At the DFT-r2SCAN level, a lead dopant on a silver site (site 1 of 3) in Pd₂Ag₅ (C2/m, #12) (site fraction 1/20) shows an energy of substitution of 0.10 eV.

At the vdW-DF level, a tin dopant on a bismuth site in SrBi₂O₄ (R3̄m, #166) (site fraction 1/8) (remark: doubtful: it includes the strain energy of another functional's geometry) shows an energy of substitution of -0.03 eV.

At the SevenNet-l3i5 (machine-learned potential) level, an indium dopant on an aluminum site in Ag₅Al₂ (P1̄, #2) (site fraction 1/8) shows an energy of substitution of 0.20 eV.

According to vdW-DF2, a gallium dopant on a zinc site in Cu₄ZnAl (C2/m, #12) (site fraction 1/6) (remark: doubtful: it includes the strain energy of another functional's geometry) has an energy of substitution of 0.23 eV.

At the WC level, an iodine dopant on a chlorine site (site 2 of 2) in Cs₄Cl₃Br (Cmmm, #65) (site fraction 1/12) (remark: doubtful: it includes the strain energy of another functional's geometry) shows an energy of substitution of 0.83 eV.

According to DFT-r2SCAN, a copper dopant on an iridium site in Sr₂Ca₆Ir (Fm3̄m, #225) (site fraction 1/4) (remark: doubtful) has an energy of substitution of 1.35 eV.

At the DFT-HSE06 level, a tin dopant on an aluminum site (site 2 of 2) in Ga₄Al₃As₇ (P1, #1) (site fraction 1/6) (remark: doubtful) shows an energy of substitution of 2.26 eV.

At the DFT-r2SCAN level, Fe substituting for Ru in Ru2B3 (P63/mmc) (1 in 16) shows an energy of substitution of 1.04 eV.

According to DFT-PBEsol, a tungsten dopant on a vanadium site (site 1 of 2) in Ta₂NbV₂N₅ (P3m1, #156) (site fraction 1/8) has an energy of substitution of 1.24 eV.

At the DFT-PBEsol level, a chlorine dopant on a nitrogen site in Zr₄AlN₂ (Cmcm, #63) (site fraction 1/8) (remark: doubtful: it relaxed to a cell whose proportions differ from the given one's by over 8%) shows an energy of substitution of 2.49 eV.

At the r2SCAN+rVV10+SOC level, Pb substituting for Sb in Mo5Sb4 (I4/m) (1 in 12) (remark: doubtful: it includes the strain energy of another functional's geometry) shows an energy of substitution of 0.90 eV.

According to r2SCAN+SOC, a lead dopant on a bismuth site in Sc₄C₂Bi (R3̄m, #166) (site fraction 1/4) (remark: doubtful: it includes the strain energy of another functional's geometry) has an energy of substitution of -0.08 eV.

According to DFT (LDA), a phosphorus dopant on an oxygen site in molybdenum(IV) oxide (MoO₂) (Fm3̄m, #225) (site fraction 1/32) (remark: doubtful: it includes the strain energy of another functional's geometry) has an energy of substitution of 7.52 eV.

At the r2SCAN+SOC level, a selenium dopant on a sulfur site in Y₂TeS (P6₃/mmc, #194) (site fraction 1/8) shows an energy of substitution of 0.57 eV.

According to DFT-r2SCAN, a ruthenium dopant on an iridium site in IrPt₂ (P3̄m1, #164) (site fraction 1/9) has an energy of substitution of -0.18 eV.

At the PET-MAD-S 1.6 (machine-learned potential) level, As substituting for Ge in BaAu3Ge (C2/m) (1 in 6) shows an energy of substitution of -0.01 eV.